Relaxed structures from a DFT study of the etch step (*O)3Si(OSi(CH3)3) + HF(g) + NH3(g) → (*O)2SiF(OSi(CH3)3) + *OH + NH3(g) (HF breaking the Si-O back bond, with NH3 as the proton's relay) on amorphous SiO2 with 2.1 OSiMe3 and 2.1 OH per nm²

They can include metastable forms, forms that only their symmetry keeps from distorting, and reference structures, such as a clean host or a free molecule. Many lattices were held, and may come from another functional. Learned potentials proposed many of the starting structures, and made any amorphous part.

A slab (9 C, 1 F, 37 H, 60 O and 32 Si atoms), relaxed in r2SCAN+rVV10 with the first 34 atoms held:
139
Lattice="12.0481 0 0 -0.1842 12.0409 0 0 0 30" pbc="T T F"
H 6.495 8.504 6
H 1.397 2.37 6.221
H 5.891 4.253 6.189
H 11.44 11.547 6.235
O 0.269 11.591 6.618
O 0.771 2.226 6.933
O 8.161 3.645 7.092
H 10.633 4.226 7.212
Si 6.606 3.958 7.436
Si 6.571 8.685 7.449
Si 0.771 0.764 7.654
O 7.192 10.182 7.744
H 2.94 4.14 7.884
Si 9.444 3.98 8.027
O 5.941 2.668 8.148
O 7.549 7.546 8.092
O 5.076 8.57 8.086
O 2.237 0.405 8.21
O 6.488 5.182 8.481
O 9.145 0.083 8.704
O 11.695 0.874 8.784
O 9.067 5.368 8.81
O 3.884 10.753 8.875
O 9.703 2.679 8.951
Si 7.654 6.183 8.968
Si 7.948 10.878 9.001
Si 3.326 0.06 9.346
Si 10.2 1.178 9.301
Si 4.285 9.267 9.312
O 8.806 9.659 9.647
O 2.968 8.441 9.835
O 6.863 11.426 10.101
O 5.329 9.28 10.562
O 2.308 11.819 10.685
Si 3.003 4.289 9.33
O 2.965 5.882 9.467
O 4.46 1.167 9.652
Si 5.346 2.517 9.653
O 4.385 3.761 9.982
O 1.816 3.557 10.151
O 7.38 6.424 10.552
Si 2.901 7.02 10.58
O 6.512 2.585 10.778
O 10.274 1.056 10.909
Si 9.197 9.504 11.212
O 1.504 6.911 11.347
O 11.697 3.17 11.419
O 4.238 6.977 11.512
O 10.646 10.108 11.51
Si 1.243 3.283 11.646
O 8.985 3.169 11.72
O 9.087 7.975 11.709
Si 7.068 11.468 11.708
Si 10.396 2.36 11.884
Si 5.021 8.358 11.893
Si 7.568 2.421 11.985
Si 7.744 7.077 11.983
Si 1.986 0.268 12.145
O 7.894 0.84 12.121
O 8.127 10.323 12.104
O 1.933 1.908 12.229
O 11.304 5.915 12.393
H 10.722 6.685 12.374
O 6.468 7.963 12.498
O 0.306 11.803 12.451
O 1.495 4.585 12.609
Si 0.844 6.095 12.584
O 5.798 11.251 12.687
O 3.979 9.147 12.839
Si 11.277 10.694 12.881
O 8.158 6.089 13.181
O 2.748 11.55 13.23
O 10.638 1.939 13.412
O 7.035 2.819 13.46
O -0.115 9.396 13.577
O 10.16 11.4 13.849
O 1.204 7.034 13.864
Si 3.317 10.176 13.9
H 4.391 3.572 14.181
Si 5.877 11.239 14.338
Si 10.199 0.861 14.524
H 5.23 5.093 14.521
Si 0.854 8.487 14.501
H 7.968 10.436 14.483
O 2.191 9.37 14.736
O 6.142 0.724 14.837
Si 7.219 1.929 14.823
Si 8.461 6.324 14.782
O 7.092 10.295 14.868
O 4.503 10.615 14.906
O 8.672 1.217 14.964
C 4.588 4.32 14.955
O 9.89 7.112 14.951
H 3.63 4.789 15.207
H 7.109 8.102 15.213
O 7.255 7.176 15.45
O 8.665 4.93 15.552
O 11.167 0.95 15.787
H 7.943 4.319 15.777
O 0.075 8.181 15.884
O 6.86 2.92 16.049
F 11.741 5.613 16.008
Si 11.008 7.016 16.126
H 4.044 1.462 16.374
Si 5.349 3.569 16.475
H 10.192 10.118 16.627
H 1.078 10.984 16.793
C 4.273 2.207 17.141
H 8.899 11.174 17.22
Si 11.29 0.275 17.303
H 1.698 0.562 17.358
H 6.337 5.652 17.374
C 9.938 10.868 17.383
H 3.327 2.632 17.493
C 0.82 11.771 17.509
O 10.388 7.175 17.586
C 5.703 4.85 17.766
H 4.74 1.69 17.985
H 4.767 5.307 18.102
H 9.792 1.928 18.36
H 11.471 2.472 18.421
H 9.19 4.525 18.397
H 9.984 10.366 18.355
C 10.822 1.597 18.525
H 0.295 4.95 18.512
H 0.996 11.369 18.512
H 6.196 4.411 18.637
Si 10.498 6.491 19.096
C 9.144 5.228 19.235
H 8.164 5.713 19.206
H 0.927 6.452 19.197
C 0.129 5.707 19.283
H 10.899 1.241 19.557
H 9.214 4.656 20.165
H 9.31 8.379 20.16
H 11.063 8.624 20.213
H 0.229 5.223 20.26
C 10.27 7.877 20.315
H 10.29 7.508 21.346

A slab (9 C, 1 F, 37 H, 60 O and 32 Si atoms), relaxed in r2SCAN+rVV10 with the first 34 atoms held:
139
Lattice="12.0481 0 0 -0.1842 12.0409 0 0 0 30" pbc="T T F"
H 6.495 8.504 6
H 1.397 2.37 6.221
H 5.891 4.253 6.189
H 11.44 11.547 6.236
O 0.269 11.59 6.618
O 0.771 2.226 6.933
O 8.161 3.645 7.092
H 10.634 4.226 7.212
Si 6.606 3.958 7.436
Si 6.571 8.685 7.449
Si 0.771 0.764 7.654
O 7.192 10.182 7.744
H 2.94 4.14 7.884
Si 9.444 3.98 8.027
O 5.941 2.668 8.148
O 7.549 7.546 8.092
O 5.076 8.57 8.086
O 2.237 0.405 8.21
O 6.488 5.182 8.481
O 9.145 0.083 8.704
O 11.695 0.874 8.784
O 9.067 5.368 8.81
O 3.884 10.753 8.875
O 9.703 2.679 8.951
Si 7.654 6.183 8.968
Si 7.948 10.878 9
Si 3.326 0.06 9.346
Si 10.2 1.178 9.301
Si 4.285 9.267 9.312
O 8.806 9.659 9.647
O 2.968 8.441 9.835
O 6.863 11.426 10.101
O 5.329 9.28 10.562
O 2.308 11.819 10.685
Si 2.985 4.282 9.337
O 2.889 5.87 9.508
O 4.458 1.173 9.655
Si 5.343 2.525 9.656
O 4.381 3.772 9.976
O 1.815 3.514 10.152
O 7.386 6.424 10.552
Si 2.9 7.028 10.603
O 6.508 2.603 10.785
O 10.27 1.05 10.908
Si 9.202 9.505 11.208
O 11.697 3.156 11.441
O 1.547 6.97 11.451
O 4.27 6.965 11.485
O 10.654 10.11 11.477
Si 1.245 3.267 11.655
O 9.097 7.977 11.708
Si 7.067 11.461 11.708
O 8.988 3.156 11.761
Si 10.399 2.339 11.901
Si 5.034 8.349 11.886
Si 7.559 2.42 11.996
Si 7.755 7.08 11.98
O 7.881 0.838 12.114
O 8.136 10.327 12.104
Si 1.995 0.257 12.15
O 1.937 1.896 12.249
O 11.316 5.908 12.364
H 10.732 6.676 12.39
O 0.318 11.785 12.448
O 6.482 7.97 12.494
O 1.504 4.581 12.602
Si 0.847 6.09 12.622
O 5.803 11.24 12.696
O 3.984 9.122 12.835
Si 11.305 10.655 12.855
O 8.164 6.091 13.18
O 2.757 11.527 13.228
O 10.664 1.884 13.418
O 7.014 2.798 13.478
O -0.081 9.333 13.493
O 10.199 11.336 13.849
Si 3.313 10.146 13.895
O 1.141 6.965 13.966
Si 5.869 11.213 14.346
Si 10.208 0.793 14.511
Si 0.835 8.47 14.51
H 7.961 10.414 14.488
O 2.189 9.334 14.722
Si 7.23 1.881 14.816
Si 8.446 6.354 14.778
O 6.129 0.695 14.869
O 8.663 1.126 14.889
O 9.874 7.148 14.945
O 7.086 10.267 14.872
O 4.498 10.582 14.907
H 7.101 8.145 15.188
H 4.138 3.786 15.333
O 7.236 7.217 15.428
O 8.633 4.974 15.577
H 3.922 2.066 15.693
H 7.915 4.342 15.745
O 11.113 0.875 15.822
O 0.02 8.311 15.893
O 6.987 2.852 16.079
C 4.111 3.047 16.14
Si 10.815 7.346 16.259
F 11.409 5.936 16.674
H 3.255 3.294 16.776
Si 5.683 3.067 17.129
H 6.027 5.517 17.172
H 8.412 11.857 17.306
Si 10.841 0.863 17.467
H 9.307 2.793 17.494
O 10.016 7.983 17.481
H 9.667 10.626 17.52
H 10.974 3.332 17.663
C 9.348 11.627 17.827
H 5.621 0.708 17.86
C 5.961 4.72 17.92
H 0.547 11.447 17.927
H 1.196 1.112 17.983
C 10.266 2.556 17.967
H 7.012 7.706 18.059
C 0.411 0.4 18.253
C 5.753 1.674 18.357
H 9.093 5.276 18.437
H 6.885 4.734 18.506
H 5.136 4.967 18.595
H 7.486 9.315 18.614
C 7.543 8.247 18.847
H 6.715 1.659 18.878
H 9.123 11.59 18.898
Si 9.308 7.683 18.953
H 4.965 1.769 19.111
H 10.13 2.629 19.051
H 0.331 0.385 19.345
C 9.446 5.86 19.293
H 10.486 5.572 19.469
H 7.016 8.079 19.792
H 10.238 9.724 20.009
H 8.862 5.569 20.171
H 11.308 8.339 20.249
C 10.26 8.653 20.225
H 9.844 8.504 21.226

A slab (9 C, 1 F, 37 H, 60 O and 32 Si atoms), relaxed in r2SCAN+rVV10 with the first 34 atoms held:
139
Lattice="12.0481 0 0 -0.1842 12.0409 0 0 0 30" pbc="T T F"
H 6.495 8.504 6
H 1.397 2.37 6.221
H 5.891 4.253 6.189
H 11.44 11.547 6.235
O 0.269 11.591 6.618
O 0.771 2.226 6.933
O 8.161 3.645 7.092
H 10.633 4.226 7.212
Si 6.606 3.958 7.436
Si 6.571 8.685 7.449
Si 0.771 0.764 7.654
O 7.192 10.182 7.744
H 2.94 4.14 7.884
Si 9.444 3.98 8.027
O 5.941 2.668 8.148
O 7.549 7.546 8.092
O 5.076 8.57 8.086
O 2.237 0.405 8.21
O 6.488 5.182 8.481
O 9.145 0.083 8.704
O 11.695 0.874 8.784
O 9.067 5.368 8.81
O 3.884 10.753 8.875
O 9.703 2.679 8.951
Si 7.654 6.183 8.968
Si 7.948 10.878 9.001
Si 3.326 0.06 9.346
Si 10.2 1.178 9.301
Si 4.285 9.267 9.312
O 8.806 9.659 9.647
O 2.968 8.441 9.835
O 6.863 11.426 10.101
O 5.329 9.28 10.562
O 2.308 11.819 10.685
Si 3.001 4.292 9.332
O 2.943 5.883 9.508
O 4.468 1.17 9.663
Si 5.36 2.524 9.664
O 4.38 3.759 9.987
O 1.803 3.536 10.128
O 7.262 6.492 10.491
Si 2.808 7.034 10.604
O 6.542 2.639 10.783
O 10.379 1.103 10.903
Si 9.198 9.466 11.223
O 1.361 6.794 11.34
O 11.737 3.328 11.571
O 4.103 7.045 11.601
O 10.681 9.986 11.558
Si 1.313 3.311 11.658
O 8.991 7.951 11.713
Si 7.116 11.505 11.706
O 9.061 3.182 11.774
Si 10.476 2.371 11.916
Si 7.641 7.074 11.941
Si 4.969 8.402 11.918
O 7.966 0.883 12.037
Si 7.613 2.459 11.988
Si 2.03 0.276 12.148
O 8.175 10.359 12.106
O 1.92 1.905 12.224
O 0.396 11.7 12.445
O 6.404 7.976 12.523
O 1.797 4.572 12.596
O 5.882 11.336 12.736
Si 1.247 6.099 12.822
O 7.91 5.864 12.942
O 4.006 9.286 12.86
Si 11.401 10.565 12.89
O 2.864 11.692 13.245
O 10.786 1.845 13.401
O 7.074 2.82 13.475
O 0.105 9.283 13.543
O 2.019 7.265 13.686
O 11.936 5.935 13.757
Si 3.441 10.34 13.946
O 10.357 11.288 13.915
H 10.12 4.502 14.044
H 7.822 10.023 14.251
Si 1.221 8.507 14.422
Si 6.008 11.331 14.39
Si 10.309 0.766 14.509
H 4.152 4.302 14.53
Si 8.363 5.768 14.504
O 9.347 4.473 14.619
O 8.764 1.114 14.805
Si 7.374 1.938 14.823
O 9.035 7.235 14.778
O 2.311 9.607 14.848
O 6.229 0.803 14.935
O 7.258 10.454 14.904
O 4.622 10.73 14.955
H 3.175 2.959 15.136
C 3.794 3.808 15.44
Si 0.168 6.164 15.386
H 1.94 0.132 15.52
O 7.136 5.556 15.531
H 3.91 7.044 15.604
O 0.466 7.75 15.645
H 6.963 4.619 15.734
H 9.194 7.465 15.697
O 1.36 5.205 15.817
O 11.147 0.97 15.853
H 4.669 3.41 15.963
O 7.247 2.896 16.11
F 10.962 5.833 16.275
H 11.337 10.004 16.251
Si 2.86 4.999 16.517
C 1.788 0.426 16.561
C 3.732 6.637 16.604
H 2.114 1.466 16.654
Si 0.002 0.26 17.048
H 4.715 6.518 17.072
H 3.17 7.378 17.181
C 11.306 10.534 17.206
H 2.264 11.85 17.177
H 9.995 3.353 17.33
H 8.664 0.469 17.503
H 10.271 10.498 17.562
Si 7.651 2.721 17.729
H 6.935 0.353 17.846
H 9.039 4.746 17.824
H -0.125 9.971 17.913
C 9.207 3.682 18.012
C 7.848 0.906 18.086
H 2.147 3.309 18.199
C 2.531 4.333 18.225
H 6.024 4.473 18.335
H 11.95 2.247 18.524
H 5.305 2.861 18.485
C 11.736 1.18 18.633
C 6.214 3.444 18.659
H 1.785 4.953 18.734
H 3.437 4.335 18.837
H 10.699 1.08 18.965
H 9.57 3.57 19.038
H 8.067 0.742 19.146
H 0.332 0.791 19.428
H 6.399 3.464 19.736

A slab (9 C, 1 F, 40 H, 1 N, 60 O and 32 Si atoms), relaxed in r2SCAN+rVV10 with the first 34 atoms held:
143
Lattice="12.0481 0 0 -0.1842 12.0409 0 0 0 30" pbc="T T F"
H 6.495 8.504 6
H 1.397 2.37 6.221
H 5.891 4.253 6.189
H 11.44 11.547 6.235
O 0.269 11.591 6.618
O 0.771 2.226 6.933
O 8.161 3.645 7.092
H 10.633 4.226 7.212
Si 6.606 3.958 7.436
Si 6.571 8.685 7.449
Si 0.771 0.764 7.654
O 7.192 10.182 7.744
H 2.94 4.14 7.884
Si 9.444 3.98 8.027
O 5.941 2.668 8.148
O 7.549 7.546 8.092
O 5.076 8.57 8.086
O 2.237 0.405 8.21
O 6.488 5.182 8.481
O 9.145 0.083 8.704
O 11.695 0.874 8.784
O 9.067 5.368 8.81
O 3.884 10.753 8.875
O 9.703 2.679 8.951
Si 7.654 6.183 8.968
Si 7.948 10.878 9.001
Si 3.326 0.06 9.346
Si 10.2 1.178 9.301
Si 4.285 9.267 9.312
O 8.806 9.659 9.647
O 2.968 8.441 9.835
O 6.863 11.426 10.101
O 5.329 9.28 10.562
O 2.308 11.819 10.685
Si 3.016 4.299 9.33
O 3.039 5.894 9.462
O 4.472 1.166 9.659
Si 5.368 2.513 9.668
O 4.382 3.745 10.004
O 1.801 3.613 10.157
O 7.301 6.459 10.514
Si 2.857 7.025 10.571
O 6.529 2.631 10.81
O 10.346 1.093 10.903
Si 9.191 9.465 11.213
O 1.41 6.78 11.261
O 10.676 10.011 11.441
O 11.727 3.27 11.555
O 4.139 7.032 11.584
Si 1.289 3.316 11.669
O 9.017 7.953 11.735
Si 7.096 11.483 11.708
O 9.046 3.159 11.786
Si 10.458 2.346 11.939
Si 4.98 8.406 11.933
O 7.958 0.853 12.044
Si 7.613 2.425 12.007
Si 7.673 7.064 11.962
Si 2.005 0.297 12.133
O 8.158 10.339 12.107
O 1.983 1.939 12.217
O 0.305 11.852 12.312
H 4.745 4.977 12.482
O 6.426 7.969 12.505
O 1.686 4.582 12.652
Si 1.14 6.133 12.728
Si 11.431 10.609 12.736
O 5.846 11.329 12.719
O 3.977 9.271 12.853
O 7.955 5.889 13.011
O 0.313 9.38 13.225
O 11.666 6.17 13.283
O 2.73 11.623 13.268
O 10.772 1.796 13.417
O 7.073 2.772 13.502
N 4.704 4.699 13.46
H 5.471 4.051 13.638
H 3.823 4.213 13.598
O 1.914 7.173 13.72
O 10.351 11.203 13.806
Si 3.364 10.285 13.961
H 4.803 5.816 14.221
Si 1.138 8.499 14.307
H 7.862 10.167 14.273
Si 5.94 11.314 14.379
Si 10.299 0.656 14.462
Si 8.486 5.708 14.546
O 9.226 4.257 14.614
O 8.751 0.989 14.774
Si 11.23 6.564 14.831
F 4.955 6.709 14.818
O 9.646 6.837 14.841
O 6.201 0.786 14.924
Si 7.399 1.88 14.865
O 2.266 9.501 14.875
O 7.145 10.37 14.883
O 4.542 10.745 14.943
H 9.958 4.19 15.241
H 6.438 6.309 15.33
O 0.002 7.906 15.305
H 1.909 3.351 15.627
O 7.28 5.857 15.585
O 11.173 0.734 15.802
O 11.617 5.348 15.812
O 7.356 2.779 16.172
H 0.493 2.565 16.325
H 2.605 6.283 16.271
H 4.339 3.168 16.414
H 10.258 9.749 16.362
C 1.303 3.269 16.536
H 4.999 4.8 16.659
H 1.082 10.741 16.835
H 8.868 10.73 16.837
Si 0.641 4.931 17.028
C 4.875 3.815 17.117
C 9.893 10.459 17.11
C 1.992 6.197 17.174
H 1.938 2.838 17.315
Si 11.002 11.943 17.251
H 1.592 7.187 17.41
H 1.562 0.275 17.574
Si 6.508 3.054 17.571
C 0.712 11.448 17.584
H 5.631 0.748 17.797
H 4.237 3.931 17.999
H 2.668 5.915 17.988
H 7.771 5.103 18.065
H 9.847 9.927 18.067
H 9.608 1.528 18.223
C 6.241 1.413 18.415
C 10.56 1.089 18.539
H 10.813 4.213 18.475
H 7.189 0.905 18.616
C 7.54 4.188 18.617
C 11.686 4.861 18.592
H 0.804 10.967 18.563
H 11.269 1.907 18.701
H 8.479 3.712 18.916
H 11.322 5.857 18.864
H 5.728 1.541 19.374
H 0.226 4.481 19.433
H 10.398 0.593 19.501
H 7.009 4.468 19.532

A slab (9 C, 36 H, 60 O and 32 Si atoms), relaxed in r2SCAN+rVV10 with the first 34 atoms held:
137
Lattice="12.0481 0 0 -0.1842 12.0409 0 0 0 30" pbc="T T F"
H 6.495 8.504 6
H 1.397 2.37 6.221
H 5.891 4.253 6.189
H 11.44 11.547 6.235
O 0.269 11.591 6.618
O 0.771 2.226 6.933
O 8.161 3.645 7.092
H 10.633 4.226 7.212
Si 6.606 3.958 7.436
Si 6.571 8.685 7.449
Si 0.771 0.764 7.654
O 7.192 10.182 7.744
H 2.94 4.14 7.884
Si 9.444 3.98 8.027
O 5.941 2.668 8.148
O 7.549 7.546 8.092
O 5.076 8.57 8.086
O 2.237 0.405 8.21
O 6.488 5.182 8.481
O 9.145 0.083 8.704
O 11.695 0.874 8.784
O 9.067 5.368 8.81
O 3.884 10.753 8.875
O 9.703 2.679 8.951
Si 7.654 6.183 8.968
Si 7.948 10.878 9.001
Si 3.326 0.06 9.346
Si 10.2 1.178 9.301
Si 4.285 9.267 9.312
O 8.806 9.659 9.647
O 2.968 8.441 9.835
O 6.863 11.426 10.101
O 5.329 9.28 10.562
O 2.308 11.819 10.685
Si 3.014 4.298 9.332
O 3.02 5.894 9.466
O 4.473 1.162 9.66
Si 5.366 2.514 9.668
O 4.381 3.744 9.992
O 1.8 3.611 10.162
O 7.3 6.467 10.514
Si 2.858 7.023 10.578
O 6.536 2.623 10.799
O 10.349 1.098 10.904
Si 9.186 9.47 11.215
O 1.417 6.797 11.289
O 10.675 10.004 11.451
O 11.73 3.277 11.569
O 4.135 7.036 11.591
Si 1.298 3.322 11.679
O 9.003 7.962 11.743
Si 7.098 11.495 11.706
O 9.045 3.168 11.788
Si 10.457 2.355 11.936
Si 4.976 8.401 11.922
O 7.96 0.861 12.046
Si 7.605 2.437 12.009
Si 7.664 7.066 11.961
Si 2.003 0.3 12.131
O 8.158 10.349 12.107
O 1.972 1.934 12.22
O 0.309 11.841 12.325
O 6.409 7.953 12.53
O 1.691 4.582 12.662
Si 1.167 6.128 12.749
Si 11.427 10.606 12.745
O 5.847 11.336 12.719
O 3.991 9.26 12.873
O 7.975 5.904 13.019
O 0.3 9.374 13.249
O 11.693 6.17 13.321
O 2.735 11.624 13.263
O 10.76 1.801 13.418
O 7.08 2.775 13.504
O 1.931 7.176 13.752
O 10.343 11.203 13.812
Si 3.366 10.294 13.957
Si 1.144 8.503 14.32
H 7.909 10.255 14.317
Si 5.941 11.315 14.376
Si 10.29 0.662 14.46
Si 8.516 5.729 14.537
O 9.204 4.267 14.653
O 8.742 0.981 14.786
O 9.663 6.865 14.838
O 6.204 0.779 14.933
Si 7.389 1.888 14.855
Si 11.248 6.575 14.855
O 2.274 9.509 14.881
O 7.124 10.333 14.875
O 4.547 10.737 14.947
H 9.918 4.193 15.299
O 0.025 7.909 15.34
O 7.306 5.906 15.603
H 6.865 6.762 15.618
O 11.166 0.736 15.802
H 1.889 3.381 15.758
O 11.585 5.364 15.862
O 7.355 2.772 16.178
H 4.318 3.23 16.345
H 0.46 2.574 16.405
H 2.503 6.314 16.427
H 10.267 9.741 16.354
C 1.254 3.287 16.645
H 5.059 4.818 16.596
H 1.077 10.749 16.846
H 8.867 10.711 16.831
C 4.867 3.848 17.062
Si 0.554 4.936 17.117
C 9.894 10.446 17.103
Si 10.991 11.942 17.246
C 1.889 6.214 17.328
H 1.867 2.862 17.446
Si 6.458 3.023 17.547
H 1.547 0.281 17.592
H 1.476 7.197 17.571
C 0.7 11.452 17.594
H 5.519 0.735 17.688
H 4.217 4.004 17.929
H 7.782 5.012 18.138
H 2.556 5.919 18.144
H 9.854 9.915 18.06
H 9.571 1.5 18.215
C 6.122 1.371 18.343
C 10.529 1.077 18.536
H 10.668 4.204 18.473
H 7.052 0.837 18.563
C 11.53 4.856 18.634
H 0.783 10.969 18.573
H 11.224 1.905 18.698
C 7.479 4.102 18.664
H 11.149 5.849 18.893
H 8.38 3.585 19.006
H 5.58 1.49 19.287
H 10.372 0.58 19.498
H 0.032 4.474 19.5
H 6.913 4.397 19.553
